Calculated properties

| crystal | case | functional | remark | result |
|---|---|---|---|---|
| equilibrium [Ta(C<sub>4</sub>H<sub>3</sub>O<sub>6</sub>)(OH)<sub>3</sub>]⁻(aq) + H<sub>2</sub>O ⇌ [Ta(C<sub>4</sub>H<sub>3</sub>O<sub>6</sub>)(OH)<sub>4</sub>]²⁻(aq) + H⁺(aq) | ligand, in any protonation state: L-tartrate | ωB97M-V/SMD//B3LYP-D4 with 12 explicit outer waters plus a DLPNO-CCSD(T) correction found without them | the same calculation in ωB97M-V/SMD missed its lab check; the method's mean absolute error on like measurements is 1.9 log units | pKa value at 25 °C 9.1 |
| reaction [Pb(C<sub>5</sub>H<sub>7</sub>O<sub>2</sub>)(H<sub>2</sub>O)<sub>3</sub>]⁺ ⇌ [Pb(C<sub>5</sub>H<sub>7</sub>O<sub>2</sub>)(OH)] + 2 H<sub>2</sub>O + H⁺ in aqueous solution | ligand, in any protonation state: acetylacetonate | ωB97M-V/C-PCM//B3LYP-D4 with no outer waters and a literature proton hydration energy | the same calculation in ωB97M-V/SMD missed its lab check | pKa value at 25 °C 5.9 |
| the aqueous equilibrium [Au(C2H8N2)(H2O)2]³⁺ ⇌ [Au(C2H8N2)(OH)(H2O)]²⁺ + H⁺ | ligand, in any protonation state: ethylenediamine | DLPNO-CCSD(T)/CBS//B3LYP-D4 plus ωB97M-V/SMD solvation with no outer waters and a literature proton hydration energy | the same calculation in ωB97M-V/SMD missed its lab check; the method's mean absolute error on like measurements is 4.4 log units | pKa value at 25 °C -10.6 |
| acid ionization [Ti(C<sub>2</sub>H<sub>4</sub>NO<sub>2</sub>)<sub>2</sub>(OH)<sub>2</sub>](aq) ⇌ H⁺(aq) + [TiO(C<sub>2</sub>H<sub>4</sub>NO<sub>2</sub>)<sub>2</sub>(OH)]⁻(aq) | ligand, in any protonation state: glycinate | PBE0-D3(BJ)/SMD//B3LYP-D4 with no outer waters and a literature proton hydration energy | the same calculation in ωB97M-V/SMD missed its lab check; the method's mean absolute error on like measurements is 4.1 log units | pKa value at 25 °C 9.1 |
| [WO<sub>2</sub>(C<sub>2</sub>HO<sub>4</sub>)(C<sub>2</sub>H<sub>2</sub>O<sub>4</sub>)(OH)(H<sub>2</sub>O)] = [WO<sub>2</sub>(C<sub>2</sub>HO<sub>4</sub>)(C<sub>2</sub>O<sub>4</sub>)(H<sub>2</sub>O)]⁻ + H<sub>2</sub>O + H⁺ in water | ligand, in any protonation state: oxalate | ωB97M-V/SMD//B3LYP-D4 with 12 explicit outer waters | this method missed its lab check; the method's mean absolute error on like measurements is 1.6 log units; a species may have a lower form | pKa value at 25 °C -6.1; standard free energy of reaction (ΔG°_r, 25 °C) -35.0 kJ mol⁻¹ |
| the aqueous equilibrium [Ba(H3SiO4)(H2O)8]⁺ ⇌ [Ba(H2SiO4)(H2O)8] + H⁺ | ligand, in any protonation state: silicate | PBE0-D3(BJ)/SMD//B3LYP-D4 with 12 explicit outer waters | the same calculation in ωB97M-V/SMD missed its lab check; the method's mean absolute error on like measurements is 2.2 log units | pKa value at 25 °C 8.1 |
| reaction [Ba(C<sub>4</sub>H<sub>5</sub>O<sub>6</sub>)(H<sub>2</sub>O)<sub>8</sub>]⁺ ⇌ [Ba(C<sub>4</sub>H<sub>4</sub>O<sub>6</sub>)(H<sub>2</sub>O)<sub>6</sub>] + 2 H<sub>2</sub>O + H⁺ in aqueous solution | ligand, in any protonation state: L-tartrate | r²SCAN-D4/SMD//B3LYP-D4 with 12 explicit outer waters | the same calculation in ωB97M-V/SMD missed its lab check; the method's mean absolute error on like measurements is 2.6 log units | pKa value at 25 °C -1.2 |
| the aqueous equilibrium [Pb(C2H3O2)(H2O)3]⁺ ⇌ [Pb(C2H3O2)(OH)(H2O)] + H2O + H⁺ | ligand, in any protonation state: acetate | LC-ωPBE-D3(BJ)/SMD//B3LYP-D4 with no outer waters and a literature proton hydration energy | the same calculation in ωB97M-V/SMD missed its lab check; the method's mean absolute error on like measurements is 4.1 log units | pKa value at 25 °C 8.6 |
| the aqueous equilibrium [Bi(C6H6O7)(H2O)5]⁺ ⇌ [Bi(C6H5O7)(H2O)4] + H2O + H⁺ | ligand, in any protonation state: citrate | ωB97M-V/SMD//B3LYP-D4 with 12 explicit outer waters | this method missed its lab check; the method's mean absolute error on like measurements is 1.6 log units | pKa value at 25 °C 0.5; standard free energy of reaction (ΔG°_r, 25 °C) 3.1 kJ mol⁻¹ |
| proton dissociation step [Pt(NH<sub>2</sub>OH)(H<sub>2</sub>O)<sub>3</sub>]^2+ <=> [Pt(NH<sub>2</sub>OH)(OH)(H<sub>2</sub>O)<sub>2</sub>]^+ + H^+ in water | ligand, in any protonation state: hydroxylamine | LC-ωPBE-D3(BJ)/SMD//B3LYP-D4 with no outer waters and a literature proton hydration energy | the same calculation in ωB97M-V/SMD missed its lab check; the method's mean absolute error on like measurements is 4.1 log units | pKa value at 25 °C -1.0 |
| formation of neutral [Pt(C<sub>5</sub>H<sub>7</sub>O<sub>2</sub>)(OH)(H<sub>2</sub>O)] and H⁺ from the [Pt(C<sub>5</sub>H<sub>7</sub>O<sub>2</sub>)(H<sub>2</sub>O)<sub>2</sub>]⁺ cation in water | ligand, in any protonation state: acetylacetonate | ωB97M-V/SMD//B3LYP-D4 with no outer waters and a literature proton hydration energy | this method missed its lab check; the method's mean absolute error on like measurements is 4.1 log units; a structure keeps a stray imaginary mode | pKa value at 25 °C 2.7; standard free energy of reaction (ΔG°_r, 25 °C) 15.2 kJ mol⁻¹ |
| reaction [Fe(C<sub>3</sub>H<sub>4</sub>N<sub>2</sub>)<sub>2</sub>(H<sub>2</sub>O)<sub>4</sub>]³⁺ ⇌ [Fe(C<sub>3</sub>H<sub>4</sub>N<sub>2</sub>)<sub>2</sub>(OH)(H<sub>2</sub>O)<sub>3</sub>]²⁺ + H⁺ in aqueous solution | ligand, in any protonation state: imidazole | PBE0-D3(BJ)/SMD//B3LYP-D4 with 12 explicit outer waters | the same calculation in ωB97M-V/SMD missed its lab check; the method's mean absolute error on like measurements is 2.2 log units | pKa value at 25 °C 2.4 |
| acid ionization [Fe(C<sub>2</sub>H<sub>6</sub>O<sub>7</sub>P<sub>2</sub>)(H<sub>2</sub>O)<sub>4</sub>](aq) ⇌ H⁺(aq) + [Fe(C<sub>2</sub>H<sub>5</sub>O<sub>7</sub>P<sub>2</sub>)(H<sub>2</sub>O)<sub>4</sub>]⁻(aq) | ligand, in any protonation state: 1-hydroxyethane-1,1-diphosphonate | ωB97M-V/SMD//B3LYP-D4 with no outer waters and a literature proton hydration energy | this method missed its lab check; the method's mean absolute error on like measurements is 4.1 log units | pKa value at 25 °C 4.5; standard free energy of reaction (ΔG°_r, 25 °C) 25.8 kJ mol⁻¹ |
| H⁺ release from [Zn(C<sub>3</sub>H<sub>4</sub>N<sub>2</sub>)<sub>2</sub>(H<sub>2</sub>O)<sub>4</sub>]²⁺ yielding [Zn(C<sub>3</sub>H<sub>4</sub>N<sub>2</sub>)<sub>2</sub>(OH)(H<sub>2</sub>O)]⁺ + 2 H<sub>2</sub>O in water | ligand, in any protonation state: imidazole | ωB97M-V/SMD//B3LYP-D4 with 12 explicit outer waters | this method missed its lab check; the method's mean absolute error on like measurements is 1.6 log units | pKa value at 25 °C 8.3; standard free energy of reaction (ΔG°_r, 25 °C) 47.4 kJ mol⁻¹ |
| the aqueous equilibrium [Ni(C3H4N2)2(H2O)4]²⁺ ⇌ [Ni(C3H4N2)2(OH)(H2O)3]⁺ + H⁺ | ligand, in any protonation state: pyrazole | r²SCAN-D4/SMD//B3LYP-D4 with 12 explicit outer waters | the same calculation in ωB97M-V/SMD missed its lab check; the method's mean absolute error on like measurements is 2.6 log units | pKa value at 25 °C 5.9 |
| reaction [La(NH<sub>2</sub>OH)(H<sub>2</sub>O)<sub>7</sub>]³⁺ ⇌ [La(NH<sub>2</sub>OH)(OH)(H<sub>2</sub>O)<sub>6</sub>]²⁺ + H⁺ in aqueous solution | ligand, in any protonation state: hydroxylamine | PBE0-D3(BJ)/SMD//B3LYP-D4 with 12 explicit outer waters | the same calculation in ωB97M-V/SMD missed its lab check; the method's mean absolute error on like measurements is 2.2 log units | pKa value at 25 °C 7.8 |
| acid ionization [Hf(C<sub>6</sub>H<sub>4</sub>O<sub>2</sub>)<sub>2</sub>(H<sub>2</sub>O)<sub>3</sub>](aq) ⇌ H⁺(aq) + [Hf(C<sub>6</sub>H<sub>4</sub>O<sub>2</sub>)<sub>2</sub>(OH)(H<sub>2</sub>O)<sub>2</sub>]⁻(aq) | ligand, in any protonation state: catecholate | r²SCAN-D4/SMD//B3LYP-D4 with no outer waters and a literature proton hydration energy | the same calculation in ωB97M-V/SMD missed its lab check; the method's mean absolute error on like measurements is 4.0 log units | pKa value at 25 °C 3.2 |
| the aqueous equilibrium [Mn(C2H8N2)(H2O)4]²⁺ ⇌ [Mn(C2H8N2)(OH)(H2O)2]⁺ + H2O + H⁺ | ligand, in any protonation state: ethylenediamine | PBE0-D3(BJ)/SMD//B3LYP-D4 with no outer waters and a literature proton hydration energy | the same calculation in ωB97M-V/SMD missed its lab check; the method's mean absolute error on like measurements is 4.1 log units | pKa value at 25 °C 12.2 |
| dissociation of [Sn(C<sub>2</sub>HO<sub>4</sub>)(H<sub>2</sub>O)<sub>3</sub>]⁺ into [Sn(C<sub>2</sub>O<sub>4</sub>)(H<sub>2</sub>O)<sub>2</sub>], H<sub>2</sub>O and H⁺ in water | ligand, in any protonation state: oxalate | PBE0-D3(BJ)/SMD//B3LYP-D4 with 12 explicit outer waters | the same calculation in ωB97M-V/SMD missed its lab check; the method's mean absolute error on like measurements is 2.2 log units | pKa value at 25 °C -3.2 |
| acid ionization [Sn(C<sub>6</sub>H<sub>6</sub>O<sub>7</sub>)(H<sub>2</sub>O)](aq) ⇌ H⁺(aq) + [Sn(C<sub>6</sub>H<sub>5</sub>O<sub>7</sub>)(H<sub>2</sub>O)]⁻(aq) | ligand, in any protonation state: citrate | PBE0-D3(BJ)/SMD//B3LYP-D4 with no outer waters and a literature proton hydration energy | the same calculation in ωB97M-V/SMD missed its lab check; the method's mean absolute error on like measurements is 4.1 log units | pKa value at 25 °C 1.4 |
| acid ionization [Hg(C<sub>3</sub>H<sub>3</sub>O<sub>4</sub>)(OH)(H<sub>2</sub>O)<sub>2</sub>](aq) ⇌ H⁺(aq) + [Hg(C<sub>3</sub>H<sub>2</sub>O<sub>4</sub>)(OH)(H<sub>2</sub>O)<sub>2</sub>]⁻(aq) | ligand, in any protonation state: malonate | r²SCAN-D4/SMD//B3LYP-D4 with 12 explicit outer waters | the same calculation in ωB97M-V/SMD missed its lab check; the method's mean absolute error on like measurements is 2.6 log units; a structure keeps a stray imaginary mode | pKa value at 25 °C 3.2 |
| the aqueous equilibrium [WO(C6H4O2)(C6H5O2)(OH)] ⇌ [WO(C6H4O2)2(OH)]⁻ + H⁺ | ligand, in any protonation state: catecholate | ωB97M-V/SMD//B3LYP-D4 with no outer waters and a literature proton hydration energy | this method missed its lab check; the method's mean absolute error on like measurements is 4.1 log units | pKa value at 25 °C -2.3; standard free energy of reaction (ΔG°_r, 25 °C) -12.9 kJ mol⁻¹ |
| equilibrium [Mn(C<sub>6</sub>H<sub>5</sub>O<sub>7</sub>)(H<sub>2</sub>O)<sub>4</sub>]⁻(aq) + H<sub>2</sub>O ⇌ [Mn(C<sub>6</sub>H<sub>5</sub>O<sub>7</sub>)(OH)(H<sub>2</sub>O)<sub>4</sub>]²⁻(aq) + H⁺(aq) | ligand, in any protonation state: citrate | PBE0-D3(BJ)/SMD//B3LYP-D4 with no outer waters and a literature proton hydration energy | the same calculation in ωB97M-V/SMD missed its lab check; the method's mean absolute error on like measurements is 4.1 log units | pKa value at 25 °C 17.2 |
| formation of neutral [Cr(SO<sub>4</sub>)(OH)(H<sub>2</sub>O)<sub>4</sub>] and H⁺ from the [Cr(SO<sub>4</sub>)(H<sub>2</sub>O)<sub>5</sub>]⁺ cation in water | ligand, in any protonation state: sulfate | ωB97M-V/C-PCM//B3LYP-D4 with no outer waters and a literature proton hydration energy | the same calculation in ωB97M-V/SMD missed its lab check | pKa value at 25 °C -5.1 |